DFT results

## tetragonal ordered Ge₀.₅Si₀.₅O₂ (#113), neutral silicon vacancy (V_Si), periodic cell with 24 atoms
r2SCAN results
net spin moment of the cell: 4 μB
largest spin moment on one atom: 0.543 μB

## trigonal Ga3 In1 S1 Se3 (#156), substitutional mercury impurity at the indium site (Hg_In), sublattice concentration 1/4
vdW-DF results
remark: doubtful: a missing or small moment may come from starting with too little spin, or none
net spin moment of the cell: 0.000 μB
largest spin moment on one atom: 0.000 μB

## monoclinic ordered Ge₁.₅Si₁.₅N₄ (#6), substitutional aluminum impurity at the silicon site (Al_Si) (site 1 of 3), sublattice concentration 1/6
PBE results
remark: doubtful
net spin moment of the cell: 0.079 μB
largest spin moment on one atom: 0.158 μB

## trigonal Cd1 Mg2 Te6 Zn3 (#156), substitutional antimony impurity at the tellurium site (Sb_Te) (site 4 of 6), 4.17% Sb substitution
PBEsol results
remark: doubtful: the moment doesn't fit the electron count, so bands are partly filled on this k-mesh
net spin moment of the cell: 0.555 μB
largest spin moment on one atom: 0.077 μB

## rhombohedral BFO, substitutional titanium impurity at the iron site (Ti_Fe), sublattice concentration 1/6
r2SCAN results
remark: doubtful: the moment doesn't fit the electron count, so bands are partly filled on this k-mesh
net spin moment of the cell: 4.136 μB
largest spin moment on one atom: 3.752 μB

## BiSb3Se4Te2, neutral Sb vacancy (site 3 of 3) in a sheet, 20-atom cell
r2SCAN results
remark: doubtful
net spin moment of the cell: 0.333 μB
largest spin moment on one atom: 0.030 μB

## tetragonal ordered Hf₀.₂₅Zr₀.₇₅O₂ (#111), neutral zirconium vacancy (V_Zr) (site 2 of 2), periodic cell with 24 atoms
PBE results
net spin moment of the cell: 4 μB
largest spin moment on one atom: 0.575 μB

## S1 Se1 W1, neutral sulfur-on-tungsten antisite (S_W) in a sheet, periodic cell with 36 atoms
revPBE results
remark: doubtful
net spin moment of the cell: 0.494 μB
largest spin moment on one atom: 0.034 μB

## trigonal ordered Ge₀.₂₅Si₀.₇₅ (#156), substitutional phosphorus impurity at the silicon site (P_Si) (site 5 of 9), sublattice concentration 1/27
PBEsol results
remark: doubtful
net spin moment of the cell: 0.000 μB
largest spin moment on one atom: 0.000 μB

## LN-type zinc metatitanate, substitutional aluminum impurity at the zinc site (Al_Zn), 12.5% Al substitution
mBJ results
net spin moment of the cell: 1 μB
largest spin moment on one atom: 0.496 μB

## α-sodium metaaluminate, neutral hydrogen interstitial defect (Hᵢ), periodic cell with 52 atoms
PBEsol+D3(BJ) results
net spin moment of the cell: 0.998 μB
largest spin moment on one atom: 0.309 μB

## tetragonal Hf2 O8 Ti1 Zr1 (#121), neutral hafnium vacancy (V_Hf), periodic cell with 24 atoms
PBE results
remark: doubtful: the moment doesn't fit the electron count, so bands are partly filled on this k-mesh
net spin moment of the cell: 1.311 μB
largest spin moment on one atom: 0.268 μB

## orthorhombic Mo1 S1 Se3 W1 (#31), substitutional iron impurity at the molybdenum site (Fe_Mo), sublattice concentration 1/4
r2SCAN+rVV10 results
net spin moment of the cell: 2.003 μB
largest spin moment on one atom: 2.739 μB

## zincblende Si₀.₅Ge₀.₅, neutral hydrogen interstitial defect (Hᵢ), periodic cell with 54 atoms
HSE06 results
remark: doubtful
net spin moment of the cell: 1 μB

## Mo4SSe7 (P3m1), neutral Mo vacancy (site 4 of 4), 36-atom cell
PBE+D3(BJ) results
remark: doubtful: the moment doesn't fit the electron count, so bands are partly filled on this k-mesh
net spin moment of the cell: 0.750 μB
largest spin moment on one atom: 0.122 μB

## trigonal C2 Si1 Ti1 (#156), substitutional nitrogen impurity at the carbon site (N_C) (site 3 of 6), 16.7% N substitution
PBEsol results
remark: doubtful
net spin moment of the cell: 0.205 μB
largest spin moment on one atom: 0.102 μB